DFT results

Task: estimate the rev-vdW-DF2 result for HCOOH on Rh(111) with 4.0 preadsorbed CH₃C per nm² (simulation cell of 1.01 nm² in the surface plane).
Answer: shortest adsorbate-to-substrate O–Rh bond distance 2.20 angstrom, d_max(O-C) within the adsorbate 1.31 angstrom, C–H bond distance in the adsorbate 1.10 angstrom and O–H bond distance in the adsorbate 1.04 angstrom